Task: estimate the DFT (r2SCAN) result for HfO2 in the monoclinic P21/c structure, Sn content 6.25% of cation sites, uncompensated oxygen-vacancy content 1.56% of oxygen sites (fully relaxed, single Hf30Sn2O63 SQS) (remark: not checked against measurements).
Answer: mean static k value at fixed strain 18.5, direction-averaged optical permittivity 4.65, smallest principal component of the clamped static dielectric tensor 15.2, middle eigenvalue of the static dielectric tensor at fixed strain 19.4 and highest principal static k value at fixed strain 20.9

Q: What does r2SCAN+rVV10//rev-vdW-DF2 give for the CH3N(CH)CH3 adsorbate on Ru(0001) (remark: the same calculation in rev-vdW-DF2 missed its lab check; some starts fell apart, so it may be short-lived)?
A: The E_f [CH4(g)/NH3(g)/H2(g) reference] is 2.13 eV.

Q: What does ωB97M-V without VV10//ωB97X-D3(BJ) give for gaseous TiF(NH2) (name: amidofluorotitanium)?
A: The μ is 2.62 D.

Task: estimate the PBEsol on HSE06 geometries result for a complex of a Zr-for-Si substitution and an O self-interstitial in alpha-quartz O2Si (spin-1 center in the +2 charge state, symmetry close to C1) (remark: such values missed their lab check; not corrected for spin contamination).
Answer: spin-spin contribution to the zero-field splitting D 47484 MHz and magnitude of the transverse zero-field splitting from dipolar spin-spin coupling alone 184 MHz

Q: What does r2SCAN+rVV10 give for wurtzite AlN with Cr on 25% of the cation sites (stress-free, one quasi-random Al36Cr12N48 cell) (remark: the same calculation in HSE06 missed its lab check; a structure has almost no gap, so the k-mesh may be too coarse)?
A: The calculated energy gap (counting any defect levels) is 0.00 eV.

Q: What does transition-state theory on optB88-vdW//r2SCAN+rVV10 (no better than guessing on published processes) give for the initial uptake of tetrakis(tert-butoxo)hafnium after the inhibitor (dimethylamino)trimethylsilane (100 Pa; a layer with a one-molecule gap in each cell wherever it stays) on clean Cu(111) compared with amorphous HfO2 with an OH density of 6.7 nm⁻² (precursor partial pressure 10 Pa) (remark: r2SCAN+rVV10 missed its lab check on sticking probabilities; first steps on ideal surfaces, not a film's selectivity; one patch of a glass that a learned potential made; the limits are for a further step that takes 1 s or no time; this approach missed its lab check on selectivity; uptake on HfO2 is rough)?
A: The lower bound on the orders of magnitude by which uptake is faster on Cu(111) than on HfO2 at 150 °C is -0.5, the lower bound on the orders of magnitude by which uptake is faster on Cu(111) than on HfO2 at 250 °C is 5.8, the upper bound for the uptake rate on Cu(111) relative to that on HfO2, as log10, at 150 °C is 9.0 and the upper bound for the uptake rate on Cu(111) relative to that on HfO2, as log10, at 250 °C is 8.8.

Q: What does HSE06 ΔSCF on r2SCAN geometries give for a Ga atom (neighbours O at 1.89, 1.92, 1.98, 2.00 and 2.01 Å; nearest metal Ga at 2.93 Å; 3.21 Å from the defect) at interstitial H (charge +1; as a hydroxyl; nearest metals Ga at 2.4 Å, Ga at 2.5 Å, Ga at 2.6 Å, Ga at 2.7 Å and Ga at 3.2 Å) in a-Ga2O3 (remark: not checked against measurements; a learned potential made the glass; without the cell's charged background, about 0.2 eV higher per unit of positive charge)?
A: The Ga 2p core-level shift (CLS) from the mean Ga binding energy in the pristine film is 0.17 eV.

Q: What does DFT (r2SCAN) give for Mo (Im-3m) (in tension along [110], other stresses relaxed) (remark: past the first instability in r2SCAN)?
A: The deformation energy ΔE at 22.5% strain in tension is 517.6 meV atom⁻¹, the deformation energy ΔE at 25% strain in tension is 611.1 meV atom⁻¹, the deformation energy ΔE at 27.5% strain in tension is 706.4 meV atom⁻¹, the deformation energy ΔE at 30% strain in tension is 802.7 meV atom⁻¹, the deformation energy ΔE at 32.5% strain in tension is 898.8 meV atom⁻¹ and the deformation energy ΔE at 35% strain in tension is 994.0 meV atom⁻¹.